| Compound | System | Theory | Remark | Result |
|---|---|---|---|---|
| Y,H-codoped t-Hf₀.₅Zr₀.₅O₂ (P42/nmc) with 6.25% Y on the cation sublattice and 3.12% H on the anion sublattice | zero stress, one Hf₁₅Zr₁₅Y₂O₆₂H₂ special quasirandom structure (SQS) | DFT (PBEsol) | not checked against measurements | orientationally averaged ε∞ 5.36 |
| CHNH₂ on the Al-terminated (100) surface of NiAl | - | rev-vdW-DF2 | this method missed its lab check | ΔEf (vs. CH₄(g), NH₃(g), H₂(g)) 0.25 eV |